[hybrid DFT (HSE06)] monoclinic ZrO₂, complex of a lanthanum dopant on a zirconium site and a chlorine dopant on an oxygen site (LaZr–ClO), charge +1, spin 1/2, on the O site with 3 Zr at a mean 2.09 Å, about C1 symmetry, nucleus: Zr with 6 O at 2.03 to 2.32 Å and 1 Cl at 2.49 Å, 2.32 Å from the atom with the most spin (remark: this charge is never the stable one; the isotropic part is numerically unsure by about 3 MHz; the isotropic part lacks core polarization): ⁹¹Zr Fermi contact term A_iso = 7.67 MHz